Calculated properties

r²SCANh run on rhombohedral ordered Sc₀.₇₅Al₀.₂₅N [R-3m], (0001) biaxial strain, ε = +2% finished: calculated smallest direct gap = 2.606 eV
r2SCAN run on CoPtO₂ delafossite, P = 15 GPa finished: near-Fermi-level density of states (DOS, window half-width ≈ 0.2 eV) = 0.123 states/eV per atom
PBEsol run on tetragonal Al₂SrS₄ [I422], lattice fixed to that of BaAl₂S₄ finished: lowest q = 0 optical phonon frequency ν_opt (minus sign if imaginary) = 55.38 1/cm
r2SCAN run on monoclinic Ir₄SbAs₃Te₄ [Cm] finished: atomic volume = 21.3 Å3/atom
PBEsol run on trigonal ordered Sn₀.₂₅Si₀.₇₅ [P-3m1] (remark: without LO-TO splitting) finished: maximum zone-center phonon frequency (no LO-TO splitting) = 466 1/cm
WC run on ScAlN2 [R-3m], +3% biaxial strain in the (0001) plane finished: calculated smallest direct gap = 1.692 eV
r2SCAN run on monoclinic SnZnAg₂Se₃S [Cm] finished: crystal density = 5.465 g/cm³, ⟨dNN⟩ = 2.453 Å, a-axis lattice constant = 7.999 Å, unit cell dimension b = 8.117 Å, cell length c = 7.427 Å, β angle of the conventional unit cell = 122.6 degrees
LDA run on hexagonal AgCa₃ [P-6m2] finished: atomic volume = 32.5 Å3/atom
LDA run on TaAlN [P4/nmm] finished: atomic volume = 12.7 Å3/atom
HSE06 run on rhombohedral ordered BaS₀.₅Te₀.₅ [R-3m] finished: calculated VBM–CBM gap = 2.36 eV
r2SCAN run on hexagonal Ti₄AsSiN₂ [P-6m2] finished: calculated VBM–CBM gap = 0.00 eV
PBEsol+DMFT run on hexagonal CoTiGe [P-62m], (0001) biaxial strain, ε = +2.4% finished: calculated VBM–CBM gap = 0.00 eV